When GdAsO4 (space group I41/amd) is calculated with r²SCAN, the maximum magnetic moment on an individual atom is 6.88 μB, the magnetization is 0.00 T and the energy advantage of parallel spin alignment over the best alternative arrangement is -1 meV per magnetic atom.

When tetragonal Co₂O₂(SO₄)·2H₂O (space group I-4) (compare: mixture) is calculated with RPBE, the V_RPBE is 10.68 Å³ per atom and the RPBE formation energy is -0.938 eV/atom.

When (ClO2F)(ClF) (space group P1) is calculated with diffusion Monte Carlo on cohesion (with LDA's fixed nodes), the DMC cohesive energy is 1.71 eV/atom.

We ran PBE on tetragonal KLi₂Te₂ (space group I4/mmm) and found that its magnetization M is 0.00 μB/atom.

When CsCoO2 (space group P4/nmm) is calculated with r²SCAN+U, the magnetization M is 0.00 μB/atom.

We ran PBE on cubic Li₂ZnSn (space group F-43m) and found that its mass per unit volume is 4.74 g/cm^3, its decomposition energy (negative if stable) is -14 meV/atom, its crystal binding energy relative to isolated atoms is 2.20 eV/atom and its total density of states (TDOS) at EF is 0.08 per eV per atom.

When rhombohedral Li₆GaSi (space group R3m) is calculated with r²SCAN, the calculated band-gap energy is 0.00 eV.

We ran r²SCAN on LiMnN (space group P4/nmm) and found that its mass per unit volume is 4.13 g/cm^3, its decomposition energy (negative if stable) is 53 meV/atom and its crystal binding energy relative to isolated atoms is 3.74 eV/atom.

When orthorhombic KNa₂VO₄ (space group Pmn2₁) is calculated with r²SCAN, the formation energy per atom is -2.36 eV/atom.

When orthorhombic K₂PtP₂ (space group Cmcm) is calculated with r²SCAN, the mass per unit volume is 4.21 g/cm^3, the decomposition energy (negative if stable) is 20 meV/atom and the crystal binding energy relative to isolated atoms is 3.49 eV/atom.

We ran r²SCAN on hexagonal ZrMnSi (space group P-62m) and found that its volume per atom is 16.3 Å³ per atom.

When K2Co2O5 (space group Aea2) is calculated with r²SCAN+U, the mass per unit volume is 2.74 g/cm^3.